DFT results

formula; symmetry; system; experiment; functional; remark; surface energy γ [J m⁻²]
orthorhombic Hg2Rb(100) slab; Imma, No. 74; film thickness 5.3 Å; -; r2SCAN meta-GGA; doubtful: it includes the strain energy of another functional's geometry; 0.26
marcasite-type CuSe2(100) slab; -; film thickness 7.4 Å; -; GGA-PBEsol; -; 0.57
ZrFePdSi2; I-4m2; (100) surface, 3.9 Å film; -; GGA-PBE; doubtful; 1.88
RbAu4In2; I4/mcm; (101) surface, 15.1 Å film; -; GGA-PBEsol; -; 0.66
cubic Nb(111) slab; Im-3m, No. 229; film thickness 7.5 Å; Nb (Im-3m): mean surface energy 2.1 J/m² (high temperature, printed temperature unit doubtful); r2SCAN meta-GGA; doubtful: it includes the strain energy of another functional's geometry; 2.52
rhombohedral Cs2O(11-20) slab; R-3m, No. 166; film thickness 6.4 Å; -; r2SCAN meta-GGA; doubtful: it includes the strain energy of another functional's geometry; 0.22
rhombohedral CSi3(11-20) slab; R3m, No. 160; film thickness 4.9 Å; -; DFT-LDA; doubtful: it includes the strain energy of another functional's geometry; 1.28
Ga5PAs4; R3m; (11-20) surface, 4.0 Å film; -; PET-MAD-S 1.6 (machine-learned potential); -; 0.58
monoclinic Ge5Pb(110) slab; C2/m, No. 12; film thickness 8.0 Å; -; GGA-PBE; -; 0.61
Cr3Fe2; C2/m; (100) surface, 5.7 Å film; -; DFT-LDA; -; 3.69
trigonal In2PSb(11-20) slab; P3m1, No. 156; film thickness 6.5 Å; -; DFT-LDA; -; 0.52
tetragonal CuLaOS(100) slab; P4/nmm, No. 129; film thickness 4.0 Å; -; GGA-PBE; -; 0.66
cubic Co(110) slab; Fm-3m, No. 225; film thickness 6.2 Å; Co (Fm-3m): mean surface energy 1.95 J/m² (solid at melting point); GGA-PBE; -; 2.45
trigonal HgTe3Zn2(11-20) slab; P3m1, No. 156; film thickness 4.4 Å; -; GGA-PBEsol; -; 0.21
LaH2F; P6/mmm; (11-20) surface, 4.1 Å film; -; r2SCAN meta-GGA; doubtful: it includes the strain energy of another functional's geometry; 0.51
fluorite-type Al2Cu(110) slab; Fm-3m, No. 225; film thickness 12.3 Å; -; GGA-PBEsol; doubtful: it includes the strain energy of another functional's geometry; 1.43
cubic AlNi(001) slab; P2_13, No. 198; film thickness 6.9 Å; -; GGA-PBE; -; 1.77
WC-type NNb(11-20) slab; -; film thickness 7.3 Å; -; PET-OMAD-S (machine-learned potential); -; 2.84
BaZn2P2; I4/mmm; (100) surface, 7.9 Å film; -; PET-OMat-S (machine-learned potential); -; 0.67
cubic MgZr3(111) slab; Pm-3m, No. 221; film thickness 5.1 Å; -; GGA-PBEsol; -; 1.57
RhCuAl2; P4/mmm; (110) surface, 6.3 Å film; -; GGA-PBEsol; -; 1.58
AuInSn; P3m1; (11-20) surface, 3.7 Å film; -; GGA-PBE; -; 0.51
chalcopyrite CuGaSe2; I-42d; (110) surface, 6.0 Å film; -; CHGNet 0.3.0 (machine-learned potential); -; 0.22
SiO2; P21; (100) surface, 8.7 Å film; SiO2 (amorphous): mean surface energy 0.259 J/m² (296 K, surface enthalpy, dried precipitated silica gel, heat of solution calorimetry); RPBE; doubtful: it includes the strain energy of another functional's geometry; 1.14